Simulation summary

| crystal | symmetry | case | functional | H···O distance to the nearest acceptor that the O–H bond points toward [Å] | O···O distance to the nearest acceptor that the O–H bond points toward [Å] | O-H···O angle to the nearest acceptor that the O-H bond points toward [°] |
|---|---|---|---|---|---|---|
| ordered Hf0.5Zr0.5O2 | #7 | W dopant on a Hf site adjacent to an interstitial H atom, polar orthorhombic phase, Hf and Zr in alternate (001) planes, charge +1, C1 symmetry, atom: the defect's H, with 1 O, 1 W and 1 Zr as neighbours | r²SCAN | 2.02 | 2.76 | 132 |